Formula & Symmetry & System & Method & ²⁵Mg NQCC [MHz] & Voronoi spin population of the atom [electrons] \\
\hline
wurtzite AlN & P63mc & Be on Al's site next to Mg on Al's site, charge 0, spin 1, about C1 symmetry, nucleus: Mg with 4 N at 1.99 to 2.21 Å, part of the defect, 3.8 Å from the atom with the most spin & DD-PBE0 on HSE06 geometries & 18.4 & 0.034 \\
m-hafnium oxide & - & tungsten dopant on a hafnium site complexed with a magnesium dopant on a hafnium site, charge -1, spin 1/2, about C1 symmetry, nucleus: Mg with 7 O at 2.04 to 2.46 Å, part of the defect, 3.19 Å from the atom with the most spin & PBEsol on HSE06 geometries & 5.37 & 0.003 \\